Calculated properties

LAK with a full core hole on r²SCAN geometries gives an O atom (neighbours Ga at 1.90 Å (which has 4 O), Ga at 1.93 Å (4 O), Ga at 2.12 Å (5 O), In at 2.20 Å (6 O)) in amorphous indium gallium oxide with an atomic In:Ga ratio of 1:5 (defect-free, quenched sample 7, 1 eV broadening, energy scale calibrated to ZnO's measured peak) (remark: such values missed their lab check; a learned potential made the glass) a rising-edge energy at 0.25 Mb in the O K-edge absorption spectrum of 532.95 eV, a center of mass of the O K-edge XAS spectrum between 528 and 548 eV of 538.71 eV, an O K-edge XANES peak energy (peak 1 of 2) of 534.5 eV and an E_peak (O K-edge XAS, 2nd of 2 peaks) of 536.9 eV.
r²SCAN on r²SCAN+rVV10 geometries predicts that 2H-MoS2 (P63/mmc) with I on 6.25% of the S sites (2.3×10²¹ cm⁻³) (bulk layered crystal, periodic array of neutral dopants, at the undoped r2SCAN+rVV10 lattice, no spin-orbit coupling) (remark: not checked against measurements; its carriers are neither clearly free nor bound) has an energy shift on doping of the lowest component of the split conduction band minimum of -0.483 eV, a spectral weight of the lowest level of the split conduction band edge of 26 %, a conduction band edge shift ΔEc on doping (second-lowest split level) of -0.123 eV and a spectral weight of the second-lowest CBM-derived level of 53 %.
r²SCAN+rVV10//rev-vdW-DF2 predicts that SiHCl3 on CH3-covered C54 TiSi2(111) (Si-terminated, initially 8.8 CH3/nm²) (1.36 nm² cell) (remark: the same calculation in rev-vdW-DF2 missed its lab check on clean surfaces; the surface itself rearranges; a pose with a barely broken bond is lower; an adsorbed state may be short-lived; may include a further rebuilding of the surface) has a ΔE_ads relative to the clean surface (positive = weaker adsorption) of -0.02 eV.
binary-encounter-Bethe (BEB) theory on G0W0 levels//ωB97X-D3(BJ) gives gaseous PS2 (name: phosphorus disulfide) (remark: this method missed its lab check) a maximum total EI cross section of 11.2 Å².
r²SCAN+rVV10 gives a top Hf atom (originally bonded to 6 F; already out on the surface, 6.3 Å from its lattice site) carrying 2 Cl (the surface has 2 F fewer) on fluorinated m-HfO2(-111) with 18.3 F/nm² (in a rebuilt form of the surface, 1.31 nm² cell) (remark: the surface has many rebuilt forms, and lower ones may exist; the surface is metastable, as it has a lower form) a Bader charge on Hf of 2.69 e, a total Bader charge on the ligands of -1.23 e, an outward atomic displacement of Hf of 0.01 Å, a shortest bond distance from the Hf atom to the surface of 2.17 Å and a number of remaining Hf–surface bonds of 3.
r²SCAN+rVV10 predicts that the band of the O-H stretch of hydrogen-bonded OH bonded to Si (mixed with the O-H stretch of weakly hydrogen-bonded OH bonded to Hf and Si; the lower in wavenumber of 2 such; one mode per cell) at the reacting site after the step O-HfCl3* + HCOOH → O-HfCl2(O2CH)* + HCl (earlier: HfCl4 binds at O-H and loses Cl as HCl) on α-cristobalite SiO2(101) surface with 4.9 single silanol groups per nm² (1.6 nm² cell) (remark: not checked against measurements; the product may have lower forms) has a per-cell infrared absorption intensity for light polarized normal to the surface of 100 km/mol.
harmonic transition-state theory on optB88-vdW//rev-vdW-DF2 gives the reaction SiH4* → SiH3* + H* on Ni/Si-terminated NiSi(111) precovered with 1.7 CH2CHCH2 per nm² (1.16 nm² cell) (remark: the same calculation in rev-vdW-DF2 missed its lab check on clean surfaces' barriers) a log10 kb (s⁻¹ per site, unit coverages) at 300 °C of -0.4 and a log10 of the probability of reaction per impinging gas molecule at 300 °C, provided the layer does not block it of -2.5.
rev-vdW-DF2 gives cyclo[CH(SiCl2)CHCHCHCH]* → Cp(ads) + SiCl2* on the Si-terminated (110) surface of Mo5Si3 a length of the breaking Si-C bond in the transition state of 2.58 Å, a ν_imag of the transition state (magnitude, slab frozen) of 185 cm-1, a net Bader charge on the adsorbate in the activated complex of -1.25 e and a zero-point vibrational energy correction to the forward reaction barrier of -0.03 eV.